Calculated properties

At the r²SCAN level, a two-dimensional crystal of In4TeSe2S shows an energy of mixing from In4Se3S and In4Te3S as such sheets of 1.155 meV/atom.